Calculated properties

Within PET-MAD-S 1.6 (machine-learned potential), chalcopyrite ZnSiAs2 in I-42d, no. 122 is found to have a cell volume per atom of 21.5 Å³ per atom.